DFT results

| Compound | Case | Theory | Remark | Result |
|---|---|---|---|---|
| a-In-Zn-O (In:Zn = 2:1) containing an F_i defect | charge state -1, F⁻ ion bound to In (2.17 Å) and In (2.24 Å) | r²SCAN | a learned potential made the glass | highest harmonic vibrational frequency of the defect atoms (host fixed) 340 cm⁻¹; Bader charge q_Bader of that F -0.80 e |
| O interstitial defect in a low-density amorphous InGaZnO₄ network (5.53 g cm⁻³) | charge -2, as an oxide ion, with O bonded to Zn at 1.96 Å, Zn at 1.97 Å, In at 2.10 Å, In at 2.25 Å | r²SCAN | a learned potential made the glass | highest harmonic vibrational frequency of the defect atoms (host fixed) 546 cm⁻¹; Bader charge q_Bader of that O -1.29 e |
| a-In-Ga-O (In:Ga = 1:1) containing an Cl_i defect | charge -1, as a chloride ion, with Cl bonded to In at 2.47 Å, In at 2.80 Å | r²SCAN | a learned potential made the glass | highest harmonic vibrational frequency of the defect atoms (host fixed) 272 cm⁻¹; Bader charge q_Bader of that Cl -0.65 e |
| F dopant at the O site of amorphous In-Ga-O with cation ratio In:Ga = 1:2 | charge state +1, F⁻ ion bound to Ga (1.87 Å) and Ga (1.92 Å) | r²SCAN | a learned potential made the glass | highest harmonic vibrational frequency of the defect atoms (host fixed) 518 cm⁻¹; Bader charge q_Bader of that F -0.78 e |
| interstitial chlorine in amorphous indium gallium zinc oxide (In:Ga:Zn = 1:3:2) | charge -1, as a chloride ion, with Cl bonded to Zn at 2.56 Å, In at 2.56 Å, Zn at 2.65 Å, Zn at 2.74 Å | r²SCAN | a learned potential made the glass | highest harmonic vibrational frequency of the defect atoms (host fixed) 221 cm⁻¹; Bader charge q_Bader of that Cl -0.66 e |
| a-In-Zn-O (In:Zn = 1:3) containing an Cl_i defect | charge -1, as a chloride ion, with Cl bonded to Zn at 2.40 Å, Zn at 2.40 Å, Zn at 2.41 Å, Zn at 2.61 Å | r²SCAN | a learned potential made the glass | highest harmonic vibrational frequency of the defect atoms (host fixed) 244 cm⁻¹; Bader charge q_Bader of that Cl -0.67 e |
| N dopant at the O site of amorphous Ga-Zn-O with cation ratio Ga:Zn = 1:1 | q = -1, nitride configuration, d(N–Ga) = 1.83 Å, d(N–Zn) = 1.91, 2.01, 2.02 Å | r²SCAN | a learned potential made the glass | highest harmonic vibrational frequency of the defect atoms (host fixed) 729 cm⁻¹; Bader charge q_Bader of that N -1.61 e |
| F on O's site in amorphous Ga-Zn oxide (Ga:Zn = 1:5) | charge +1, as a fluoride ion, with F bonded to Ga at 1.88 Å, Zn at 2.03 Å, Zn at 2.35 Å | r²SCAN | a learned potential made the glass | highest harmonic vibrational frequency of the defect atoms (host fixed) 464 cm⁻¹; Bader charge q_Bader of that F -0.80 e |
| one added water molecule (whole or as two hydroxyls) in amorphous Ga-Zn oxide (Ga:Zn = 2:1) | charge 0, as two hydroxyls, with O bonded to Ga at 1.87 Å, Zn at 2.06 Å, and O bonded to Ga at 1.88 Å, Zn at 2.05 Å | r²SCAN | a learned potential made the glass | highest harmonic vibrational frequency of the defect atoms (host fixed) 3638 cm⁻¹; average partial charge of that oxygen from Bader analysis -1.28 e |
| Cl on O's site in amorphous In-Ga-Zn oxide (In:Ga:Zn = 3:1:1) | charge +1, as a chloride ion, with Cl bonded to In at 2.56 Å, In at 2.63 Å, In at 2.94 Å | r²SCAN | a learned potential made the glass | highest harmonic vibrational frequency of the defect atoms (host fixed) 256 cm⁻¹; Bader charge q_Bader of that Cl -0.65 e |
| N dopant at the O site of amorphous In-Zn-O with cation ratio In:Zn = 5:1 | charge -1, as a nitride ion, with N bonded to Zn at 1.93 Å, Zn at 1.94 Å, In at 2.12 Å, In at 2.15 Å | r²SCAN | a learned potential made the glass | highest harmonic vibrational frequency of the defect atoms (host fixed) 608 cm⁻¹; Bader charge q_Bader of that N -1.50 e |
| interstitial F in amorphous Ga2O3 | charge -1, as a fluoride ion, with F bonded to Ga at 1.95 Å, Ga at 2.00 Å | r²SCAN | a learned potential made the glass | highest harmonic vibrational frequency of the defect atoms (host fixed) 410 cm⁻¹; Bader charge q_Bader of that F -0.79 e |
| F occupying the oxygen site in amorphous 2:1:1 In-Ga-Zn oxide | charge +1, as a fluoride ion, with F bonded to Ga at 1.98 Å, Ga at 2.02 Å, In at 2.25 Å, Zn at 2.31 Å | r²SCAN | a learned potential made the glass | highest harmonic vibrational frequency of the defect atoms (host fixed) 413 cm⁻¹; Bader charge q_Bader of that F -0.80 e |
| one added water molecule (whole or as two hydroxyls) in amorphous In-Ga oxide (In:Ga = 3:1) | charge 0, as two hydroxyls, with O bonded to In at 2.08 Å, In at 2.18 Å, and O bonded to Ga at 2.02 Å, In at 2.11 Å | r²SCAN | a learned potential made the glass | highest harmonic vibrational frequency of the defect atoms (host fixed) 3517 cm⁻¹; average partial charge of that oxygen from Bader analysis -1.27 e |
| F occupying the oxygen site in amorphous 2:1:2 In-Ga-Zn oxide | net charge +1, threefold-coordinated fluoride, F–Zn distance 2.24 Å, F–In distances 2.26 and 2.31 Å | r²SCAN | a learned potential made the glass | highest harmonic vibrational frequency of the defect atoms (host fixed) 274 cm⁻¹; Bader charge q_Bader of that F -0.79 e |
| F occupying the oxygen site in amorphous 2:3:1 In-Ga-Zn oxide | charge -1, as a fluoride ion, with two electrons trapped near it, with F bonded to In at 2.14 Å, In at 2.27 Å | r²SCAN | a learned potential made the glass; in a larger cell the conduction band may take its electrons | highest harmonic vibrational frequency of the defect atoms (host fixed) 378 cm⁻¹; Bader charge q_Bader of that F -0.81 e |